| Crystal | Space group | System | Method | Remark | Result |
|---|---|---|---|---|---|
| BaB2PbO6 | R-3 | selenium substituting for oxygen, 1/24 substitution | HISS | - | calculated widest band gap in the vicinity of the Fermi level 3.296 eV; calculated ε(lowest unoccupied) − ε(highest occupied) 3.296 eV |
| TiMn2S6 | - | neutral S vacancy (next to 2 Mn and 1 Ti) in a sheet, 27-atom cell | HISS | - | calculated widest band gap in the vicinity of the Fermi level 0.794 eV; calculated ε(lowest unoccupied) − ε(highest occupied) 0.794 eV; total spin magnetic moment of the cell 20 Bohr magnetons; largest single-site spin moment (m_max) 3.904 Bohr magnetons |
| AgCd2InSe4 | I-42m | - | AM05 | - | calculated widest band gap in the vicinity of the Fermi level 0.204 eV; calculated ε(lowest unoccupied) − ε(highest occupied) 0.204 eV |
| Cu2InAlO4 | Pmma | neutral Al vacancy, 32-atom cell | DD-r²SCANH | doubtful | calculated widest band gap in the vicinity of the Fermi level 0.525 eV |